Computed values

- CaPu2F7 [R-3m]: r2SCAN Pu-site μ_spin magnitude (incl. SOC) 4.55 Bohr magnetons, net spin magnetic moment including spin–orbit interaction 10.73 μB per formula unit